1. hexagonal CsRbNaAs [P6₃mc, hexagonal]: hybrid DFT (HSE06) calculated smallest direct gap 0.711 eV
2. rutile NbO2 [P42/mnm]: LDA (VWN) (remark: doubtful: it includes the strain energy of another functional's geometry) energy relative to the I41/a structure 16.51 meV/atom
3. hexagonal LaFBr₂ [P6₃/mmc, hexagonal]: DD-PBE0 calculated band gap 6.01 eV
4. hexagonal Ta₄AuC₂Sb [P6̄m2, hexagonal]: DFT (r2SCAN) volume 15.3 Å³/atom
5. tetragonal Hf₄ZrFe₅ [P4/mmm, tetragonal]: vdW-DF-cx+SOC density of states within about 0.2 eV of the Fermi level 0.507 states/eV per atom
6. tetragonal CaTaNO₂ [I4/mcm, tetragonal]: DFT (r2SCAN) energy of formation -2.66 eV/atom
7. MoPt3 [Pm-3m], +1.5% biaxial strain in the (001) plane: DFT (PBEsol) calculated band gap 0.00 eV
8. orthorhombic Mg₃AlSn₄ [Pmmm, orthorhombic]: DFT (r2SCAN) calculated band gap 0.00 eV
9. orthorhombic hafnium(IV) silicate [Cmmm, orthorhombic], under biaxial strain of +2.4% in the (010) plane: DFT (PBEsol) (remark: doubtful: two programs disagree under PBEsol) energy relative to the unstrained cell 25.88 meV/atom
10. rhombohedral Mg₃HgZnS₅ [R3m, rhombohedral]: SevenNet-0 (machine-learned potential) elastic constant C44 17.13 GPa, Poisson's ratio (Hill average) 0.335, longitudinal speed of sound in a polycrystal 4.773 km/s, transverse speed of sound in a polycrystal 2.378 km/s, elastic Debye temperature 278.2 K
11. CaNiSi2 [P63/mmc], +2% uniaxial strain along [0001], other dimensions held: DFT (PBEsol) density of states within about 0.2 eV of the Fermi level 0.320 states/eV per atom, energy relative to the unstrained cell 2.211 meV/atom, uniaxial stress, positive in tension 2.059 GPa
12. hexagonal Nb₄Ni₃ [P6/mmm, hexagonal]: hybrid DFT (HSE06) lowest optical phonon at the zone centre (negative if imaginary) 111.5 cm⁻¹